Simulation summary

Formula	Symmetry	Theory	Formation energy [eV/atom]	measured
IrInSn3	Pmma	DFT-r2SCAN	-0.12	-
Cs3Sr2Br5Cl2	I4/mmm	r2SCAN+rVV10	-2.31	-
La2RhAg2	C2/m	DFT-r2SCAN	-0.44	-
Y2Al	I4/mmm	DFT-r2SCAN	-0.28	-
Zr3Rh2Zn	P4/mmm	DFT-r2SCAN	-0.64	-
CsTe2F9	P-1	r2SCAN+rVV10	-2.48	-
Ti6RhZn5	Immm	DFT-r2SCAN	-0.31	-
Nb12Sn3Sb	Pmmm	DFT-r2SCAN	-0.26	-
Li2Ba3NpO6	C2/m	DFT-r2SCAN	-2.73	-
KAu(IO3)4	C2	DFT-r2SCAN	-0.46	-
Ca2Cu2ThS5	C2/m	DFT-r2SCAN	-1.70	-
CuF2	Pbcn	r2SCAN+U	-1.87	CuF2 (P21/c): formation enthalpy -539 kJ/mol (298 K)
Pt12Al3Sb	P4/mmm	DFT-r2SCAN	-0.60	-
Tl3BaMn2F9	P-3m1	r2SCAN+U	-2.75	-
NiCu6Zn	P4/mmm	DFT-r2SCAN	-0.03	-
Fe2Rh6B	Fm-3m	DFT-r2SCAN	-0.18	-
MnVCl4	Imma	r2SCAN+U	-1.63	-
Rb3Th2NpN6	C2/m	DFT-r2SCAN	-1.05	-
Y7Zn2Te2	Imm2	DFT-r2SCAN	-0.73	-
WPdPt4	Pmmm	DFT-r2SCAN	-0.21	-
ScMnAl5	P4/mmm	DFT-r2SCAN	-0.32	-
Pt2Au	P-3m1	DFT-r2SCAN	0.04	-
Mn2RhPt5	Pbam	DFT-r2SCAN	-0.47	-
KGaBr3	P21/m	r2SCAN+rVV10	-1.33	-
RuPt5	C2/m	DFT-r2SCAN	0.01	-
Ti4RhBi2	I4/mcm	DFT-r2SCAN	-0.41	-
Na4Sr3P4	Immm	DFT-r2SCAN	-0.84	-
Pt6In5B2	P-62m	DFT-r2SCAN	-0.50	-
C6H2O2Br4	P21/c	r2SCAN+rVV10	-0.17	-
Chevrel phase LiMo6Se8	R-3	DFT-r2SCAN	-0.69	-
Cr2NiRu	I4/mmm	DFT-r2SCAN	0.08	-
Rb3Ag2PdF9	P-3m1	DFT-r2SCAN	-2.12	-